Simulation summary

When Cs2CuSbCl6 (Fm-3m) is calculated with r2SCAN+rVV10 with independent particles and HSE06's gap, at 589 nm, the double refraction at 589 nm (if that is longer than the direct-gap wavelength) is 0.000 and the index of refraction at λ = 589 nm (if hν is below the direct bandgap) is 2.52.

When sulvanite-type copper niobium sulfide is calculated with r2SCAN+rVV10, the density is 4.25 g/cm^3, the ΔE vs. competing phases is -43 meV/atom and the cohesive energy per atom is 4.62 eV per atom.